We ran BEEF-vdW on rev-vdW-DF2 geometries on an ordered monolayer of the alkyne C20H38 (R-C≡CH → RCC* + ½ H2, R = octadecyl) on bare Cu(111) (4.55 molecules per nm², 1 per cell) (remark: this kind of calculation missed its lab check; such changes were mostly too negative) and found that its WF shift vs. uncoated substrate is -1.74 eV.
We ran optB88-vdW on rev-vdW-DF2 geometries on an ordered monolayer of the thiol C6H5F9S (R-SH → RS* + ½ H2, R = 1H,1H,2H,2H-perfluorohexyl) on clean Mo(110) single-crystal surface (molecules packed at 2.86 per nm², 1 to a cell) (remark: this kind of calculation missed its lab check; such changes were mostly too negative; noisy by about 0.05 eV) and found that its WF shift vs. uncoated substrate is -0.14 eV.